Computed values

zinc-blende GaP [F-43m], (110) surface, 15.6 Å film
functional: GLLB-SC
calculated smallest valence-to-conduction band gap at the same k-point: 2.639 eV
experiment: bulk GaP (zincblende, F-43m): smallest direct gap 2.78 eV (300 K)

ZnGeCl6 [C2]
functional: r2SCAN+D3(BJ)
calculated smallest valence-to-conduction band gap at the same k-point: 2.951 eV

MgZnCl4 [C2/m]
functional: HSE06@PBE
calculated smallest valence-to-conduction band gap at the same k-point: 5.913 eV

BaSrHf2O6 [No. 121]
functional: PBE
calculated smallest valence-to-conduction band gap at the same k-point: 3.977 eV